Calculated properties

DFT (PBEsol) gives YNbO4 in P2/c a direction-averaged hole mass mh (harmonic mean) of 1.717 m0, an isotropic shear modulus μ (Hill approximation) of 69.92 GPa, an isotropic Young's modulus in the Voigt–Reuss–Hill (VRH) scheme of 183.2 GPa, a relative energy vs. the I41/a polymorph of -5.89 meV per atom and a Poisson's ratio (Voigt–Reuss–Hill average) of 0.310.
SevenNet-l3i5 (machine-learned potential) predicts that YLuZr in P3m1 has a C44 of 16.30 GPa, a Poisson's ratio (Voigt–Reuss–Hill average) of 0.371, a polycrystalline longitudinal sound velocity of 3.633 km/s, a transverse elastic wave velocity in the polycrystal of 1.647 km/s and a Debye temperature from elastic constants of 182.3 K.
EAM (force field) gives Fe2Pt3Ni in #12 a compression modulus of 211 GPa.
HISS predicts that Zr2SnS2Se4 in #156 (uniaxial strain ε = -1.2% along [11-20]) has a computed bandgap energy of 1.10 eV.
HSE06 hybrid DFT predicts that TaNb3BiN3 in Cm has a near-Fermi-level density of states (DOS, window half-width ≈ 0.2 eV) of 0.243 states/eV per atom.
TM predicts that Hf2ZrNbN4 in #187 has an atomic volume of 11.4 Å³/atom.
r2SCAN meta-GGA predicts that ZrTiGe2Sb2 in #99 (remark: doubtful) has a Drude plasma frequency for light polarized along c of 2.236 eV and an out-of-plane (c-axis) ρλ product of 57.59 10⁻¹⁶ Ω m².
r2SCAN meta-GGA gives AuCu5 in #189 an atomic volume of 12.6 Å³/atom.
DFT (PBEsol) predicts that SrPtAs2 in #10 (remark: without LO-TO splitting) has a maximum zone-center phonon frequency (no LO-TO splitting) of 236 cm⁻¹.
DFT-LDA gives CdY3N in #221 a near-Fermi-level density of states (DOS, window half-width ≈ 0.2 eV) of 0.785 states/eV per atom.
MACE-MPA-0 (machine-learned potential) gives CaBi2SnO6 in R3 (+0.5% uniaxial strain along [11-20]) an atomic volume of 15.3 Å³/atom.
r2SCAN meta-GGA predicts that ordered Si0.5Ge0.5 in #187 has a unit cell dimension a of 3.910 Å, a cell parameter along the c axis of 12.93 Å, a ρ_calc of 3.909 g/cc and an average nearest-neighbour interatomic distance of 2.399 Å.